First-principles data

formula	case	functional	remark	result
initially bare NiSi(010), in the setting Pnma, whose b is the shortest axis, after adsorbing 3.5 N per nm²	1.13 nm² cell	r²SCAN+rVV10	a rebuilt layer, which a real surface needn't reach; the starting surface has a lower form	mean Bader charge before the modification (surface Si bonded to 2 N of the added atoms) 0.30 e; mean Bader charge after the modification (surface Si bonded to 2 N of the added atoms) 1.98 e; mean length of the intact back bonds to Ni before the modification (surface Si bonded to 2 N of the added atoms) 2.320 Å; mean length of the intact back bonds to Ni after the modification (surface Si bonded to 2 N of the added atoms) 2.397 Å
initially bare GaN(10-10), after adsorbing 4.1 Cl per nm²	0.99 nm² cell	r²SCAN+rVV10	-	mean Bader charge before the modification (surface Ga bonded to 1 Cl of the added atoms) 1.55 e; mean Bader charge after the modification (surface Ga bonded to 1 Cl of the added atoms) 1.68 e; mean length of the intact back bonds to N before the modification (surface Ga bonded to 1 Cl of the added atoms) 1.867 Å; mean length of the intact back bonds to N after the modification (surface Ga bonded to 1 Cl of the added atoms) 1.964 Å
initially bare Si(111), with adatoms and rest atoms (2×2), after adsorbing 2.0 HCl per nm²	1.53 nm² cell	r²SCAN+rVV10	a rebuilt layer, which a real surface needn't reach	mean Bader charge before the modification (surface Si bonded to 1 Cl of the added atoms) 0.13 e; mean Bader charge after the modification (surface Si bonded to 1 Cl of the added atoms) 0.78 e; mean length of the intact back bonds to Si before the modification (surface Si bonded to 1 Cl of the added atoms) 2.458 Å; mean length of the intact back bonds to Si after the modification (surface Si bonded to 1 Cl of the added atoms) 2.472 Å
surface-fluorinated rutile-type GeO<sub>2</sub>(110) with initial F densities of 5.6 nm⁻² (terminal) and 5.6 nm⁻² (bridging), after HF adsorption to 7.5 nm⁻²	1.07 nm² cell	r²SCAN+rVV10	a rebuilt layer, which a real surface needn't reach; sensitive to the slab's thickness	mean Bader charge before the modification (lifted surface Ge bonded to 3 F of the added atoms) 2.65 e; mean Bader charge after the modification (lifted surface Ge bonded to 3 F of the added atoms) 2.75 e; mean length of the intact back bonds to O before the modification (lifted surface Ge bonded to 3 F of the added atoms) 1.863 Å; mean length of the intact back bonds to O after the modification (lifted surface Ge bonded to 3 F of the added atoms) 1.912 Å
initially bare tetragonal SrTiO3(001), TiO2-ended, after adsorbing 5.0 HF per nm²	1.21 nm² cell	r²SCAN+rVV10	a rebuilt layer, which a real surface needn't reach	mean Bader charge before the modification (lifted surface O bonded to 1 H of the added atoms) -1.25 e; mean Bader charge after the modification (lifted surface O bonded to 1 H of the added atoms) -1.20 e; mean length of the intact back bonds to Ti before the modification (lifted surface O bonded to 1 H of the added atoms) 2.049 Å; mean length of the intact back bonds to Ti after the modification (lifted surface O bonded to 1 H of the added atoms) 1.896 Å
rearranged OH-terminated amorphous Ta<sub>2</sub>O<sub>5</sub> after adsorption of 0.8 HCl/nm²	1.27 nm² cell	r²SCAN+rVV10	one patch of a glass that a learned potential made; the starting surface has a lower form	mean Bader charge before the modification (surface O bonded to 1 H of the added atoms) -1.17 e; mean Bader charge after the modification (surface O bonded to 1 H of the added atoms) -1.25 e; mean length of the intact back bonds to Ta before the modification (surface O bonded to 1 H of the added atoms) 1.948 Å; mean length of the intact back bonds to Ta after the modification (surface O bonded to 1 H of the added atoms) 2.101 Å
initially clean Cu(100) after adsorption of 11.8 F atoms per nm²	1.01 nm² cell	r²SCAN+rVV10	a rebuilt layer, which a real surface needn't reach	mean Bader charge before the modification (lifted surface Cu bonded to 4 F of the added atoms) -0.02 e; mean Bader charge after the modification (lifted surface Cu bonded to 4 F of the added atoms) 1.27 e; mean length of the intact back bonds to Cu before the modification (lifted surface Cu bonded to 4 F of the added atoms) 2.517 Å; mean length of the intact back bonds to Cu after the modification (lifted surface Cu bonded to 4 F of the added atoms) 3.013 Å
initially clean Ir(100) after adsorption of 20.4 O atoms per nm²	1.18 nm² cell	r²SCAN+rVV10	a rebuilt layer, which a real surface needn't reach; r2SCAN+rVV10's magnetism here may be an artefact; this coverage is unstable against its neighbours, or a lower structure was missed	mean Bader charge before the modification (surface Ir bonded to 1 O of the added atoms) 0.03 e; mean Bader charge after the modification (surface Ir bonded to 1 O of the added atoms) 0.30 e; mean length of the intact back bonds to Ir before the modification (surface Ir bonded to 1 O of the added atoms) 2.699 Å; mean length of the intact back bonds to Ir after the modification (surface Ir bonded to 1 O of the added atoms) 2.705 Å
initially clean Au(100) after adsorption of 17.8 H atoms per nm²	1.34 nm² cell	r²SCAN+rVV10	a rebuilt layer, which a real surface needn't reach	mean Bader charge before the modification (surface Au bonded to 1 H of the added atoms) 0.00 e; mean Bader charge after the modification (surface Au bonded to 1 H of the added atoms) 0.02 e; mean length of the intact back bonds to Au before the modification (surface Au bonded to 1 H of the added atoms) 2.894 Å; mean length of the intact back bonds to Au after the modification (surface Au bonded to 1 H of the added atoms) 2.892 Å
initially bare Rh(100), after adsorbing 0.9 Cl per nm²	1.15 nm² cell	r²SCAN+rVV10	its electronic state is in doubt	mean Bader charge before the modification (surface Rh bonded to 1 Cl of the added atoms) -0.04 e; mean Bader charge after the modification (surface Rh bonded to 1 Cl of the added atoms) 0.06 e; mean length of the intact back bonds to Rh before the modification (surface Rh bonded to 1 Cl of the added atoms) 2.650 Å; mean length of the intact back bonds to Rh after the modification (surface Rh bonded to 1 Cl of the added atoms) 2.673 Å
restructured clean m-ZrO<sub>2</sub>(001) after adsorption of 8.4 HF molecules per nm²	1.07 nm² cell	r²SCAN+rVV10	a rebuilt layer, which a real surface needn't reach	mean Bader charge before the modification (surface Zr bonded to 2 F of the added atoms) 2.61 e; mean Bader charge after the modification (surface Zr bonded to 2 F of the added atoms) 2.75 e; mean length of the intact back bonds to O before the modification (surface Zr bonded to 2 F of the added atoms) 2.087 Å; mean length of the intact back bonds to O after the modification (surface Zr bonded to 2 F of the added atoms) 2.167 Å
HCl/β-Ga<sub>2</sub>O<sub>3</sub>(010) (reconstructed, initially bare, HCl coverage 15.3 nm⁻²)	1.37 nm² cell	r²SCAN+rVV10	a rebuilt layer, which a real surface needn't reach	mean Bader charge before the modification (lifted surface O bonded to 3 H of the added atoms) -1.21 e
α-quartz SiO2(10-10) with 7.6 vicinal silanols per nm², after replacing 5.3 OH per nm² by F	1.31 nm² cell	r²SCAN+rVV10	-	mean Bader charge before the modification (surface Si bonded to 1 F of the added atoms) 3.35 e; mean Bader charge after the modification (surface Si bonded to 1 F of the added atoms) 3.37 e; mean length of the intact back bonds to O before the modification (surface Si bonded to 1 F of the added atoms) 1.617 Å; mean length of the intact back bonds to O after the modification (surface Si bonded to 1 F of the added atoms) 1.609 Å
initially bare Co(0001), after adsorbing 19.0 H per nm²	0.63 nm² cell	r²SCAN+rVV10	-	mean Bader charge before the modification (surface Co bonded to 3 H of the added atoms) -0.02 e; mean Bader charge after the modification (surface Co bonded to 3 H of the added atoms) 0.28 e; mean length of the intact back bonds to Co before the modification (surface Co bonded to 3 H of the added atoms) 2.442 Å; mean length of the intact back bonds to Co after the modification (surface Co bonded to 3 H of the added atoms) 2.467 Å
initially clean Ru(0001) after adsorption of 7.9 I atoms per nm²	0.76 nm² cell	r²SCAN+rVV10	-	mean Bader charge before the modification (surface Ru bonded to 1 I of the added atoms) -0.06 e; mean Bader charge after the modification (surface Ru bonded to 1 I of the added atoms) 0.05 e; mean length of the intact back bonds to Ru before the modification (surface Ru bonded to 1 I of the added atoms) 2.656 Å; mean length of the intact back bonds to Ru after the modification (surface Ru bonded to 1 I of the added atoms) 2.654 Å
initially clean Mo(211) after adsorption of 6.2 Br atoms per nm²	0.97 nm² cell	r²SCAN+rVV10	r2SCAN+rVV10's magnetism here may be an artefact	mean Bader charge before the modification (surface Mo bonded to 1 Br of the added atoms) -0.09 e; mean Bader charge after the modification (surface Mo bonded to 1 Br of the added atoms) 0.15 e; mean length of the intact back bonds to Mo before the modification (surface Mo bonded to 1 Br of the added atoms) 2.669 Å; mean length of the intact back bonds to Mo after the modification (surface Mo bonded to 1 Br of the added atoms) 2.694 Å
(0001) face of β-Si<sub>3</sub>N<sub>4</sub> (6.0 NH<sub>2</sub> + 6.0 NH per nm²) after adsorption of 5.3 HF per nm²	1.50 nm² cell	r²SCAN+rVV10	-	mean Bader charge before the modification (surface Si bonded to 1 F of the added atoms) 3.22 e; mean Bader charge after the modification (surface Si bonded to 1 F of the added atoms) 3.27 e; mean length of the intact back bonds to N before the modification (surface Si bonded to 1 F of the added atoms) 1.723 Å; mean length of the intact back bonds to N after the modification (surface Si bonded to 1 F of the added atoms) 1.707 Å
initially clean InP(110) after adsorption of 10.9 I atoms per nm²	1.47 nm² cell	r²SCAN+rVV10	a rebuilt layer, which a real surface needn't reach	mean Bader charge before the modification (lifted surface In bonded to 4 I of the added atoms) 0.87 e; mean Bader charge after the modification (lifted surface In bonded to 4 I of the added atoms) 1.16 e; mean length of the intact back bonds to P before the modification (lifted surface In bonded to 4 I of the added atoms) 2.509 Å; mean length of the intact back bonds to P after the modification (lifted surface In bonded to 4 I of the added atoms) 2.675 Å